Simulation summary

Within LDA, a (0001)-oriented surface of rhombohedral LiFe<sub>6</sub>Ge<sub>4</sub> (#166) (slab thickness = 12.8 Å) is found to have a density of states N(E) averaged over approximately E<sub>F</sub> ± 0.2 eV of 0.778 states/eV per atom, a spin polarization ratio near the Fermi energy of -58.14 % and a largest local spin magnetic moment μ<sub>spin</sub> of 1.850 μB.